At the binary-encounter-Bethe (BEB) theory on G0W0 levels//ωB97X-D3(BJ) level, gaseous CH3Br (name: bromomethane) (remark: this method missed its lab check) shows a peak total electron-impact ionisation cross-section of 7.55 Å². According to binary-encounter-Bethe (BEB) theory on Hartree-Fock orbitals with an ωB97M-V threshold, gaseous Si(NH2)(OMe)2 (name: amidodimethoxosilicon) (remark: this method missed its lab check) has a peak total electron-impact ionisation cross-section of 13.7 Å². According to binary-encounter-Bethe (BEB) theory on Hartree-Fock orbitals with an ωB97M-V threshold, gaseous BH3(py) (name: trihydrido(pyridine)boron) (remark: this method missed its lab check) has a peak total electron-impact ionisation cross-section of 14.6 Å². At the binary-encounter-Bethe (BEB) theory on G0W0 levels//ωB97X-D3(BJ) level, gaseous RuClBr (name: bromochlororuthenium) (remark: not checked against measurements) shows a peak total electron-impact ionisation cross-section of 13.3 Å² and an electron energy at the ionization cross section maximum of 67 eV.